DFT results

crystal, method, remark, activation barrier from the adsorbed reactant [eV]
reaction cyclo[C(CH3)(SiCl2)CHCHCHCH]* → cyclo[C(CH3)(SiCl)CHCHCHCH]* + Cl* on Si-terminated ZrSi2(021) (axes c < a < b), rev-vdW-DF2, this method missed its lab check, 0.30